Computed values

Calculations on aqueous [Mg(C6H5O7)(H2O)3]⁻ (octahedral, singlet, ligand bound by 1 alcohol OH and 2 carboxyl O, protonated at coordinated alcohol O; ligand, in any protonation state: citrate) with B3LYP-D4/C-PCM with no outer waters yield a minimum Mg–O_carboxyl bond distance of 2.034 Å, a max r(Mg–O) for bound carboxyl O of 2.055 Å, a bond length from Mg to the ligand's alcohol OH of 2.086 Å, a distance from Mg to the nearest coordinated water oxygen of 2.081 Å and a longest Mg–OH2 bond length of 2.110 Å.